Y6AlSb2 [P-62m]
functional: TM
density of states within about 0.4 eV of the Fermi level: 1.318 states/eV per atom

ZrTa₃Ga₂ [Fmm2], Sn atom occupying a Ta lattice site (SnTa) (next to 4 Ga, 8 Ta and 3 Zr), 1/18 substitution
functional: PET-OMAD-S (machine-learned potential)
substitution energy: 0.7 eV

NbBr2I2 [Immm], S substituting for I (site 1 of 2), 1 in 16
functional: HSE06+SOC
calculated widest gap near the Fermi level: 1.337 eV
calculated gap between filled and empty levels: 1.337 eV
net spin moment of the cell: 0.997 μB
largest spin moment on one atom: 0.382 μB
largest orbital moment on one atom, in size: 0.010 μB

Cd₂Ge₂PBi₂As [C2]
functional: PET-OMat-S (machine-learned potential)
transverse speed of sound in a polycrystal: 1.632 km/s
elastic Debye temperature: 175.2 K

RhIr₂Te₆ [C2/m], Bi atom occupying a Te lattice site (BiTe) (next to 3 Ir), with 2.78% bismuth
functional: DFT-r2SCAN
lattice constant a: 20.05 Å
lattice constant b: 4.031 Å
lattice constant c: 5.408 Å
mean distance from the doped site to its 3 nearest neighbours: 2.803 Å
change in volume per atom: 0.162 %

IrGa₂ [P6̄2m], neutral vacancy on the Ga sublattice (VGa) (12-fold site), supercell of 27 atoms, under gallium-rich conditions
functional: DFT-PBEsol
formation energy: 1.3 eV

Pd₃Zn₂O₈ (100) surface [C2/m], 9.4 Å slab
functional: r²SCAN+rVV10
calculated smallest direct gap: 1.740 eV

Ni2Cu [I41/amd], (001) surface, 10.5 Å film
functional: DFT-HSE06
magnetic moment: 0.6 μB per atom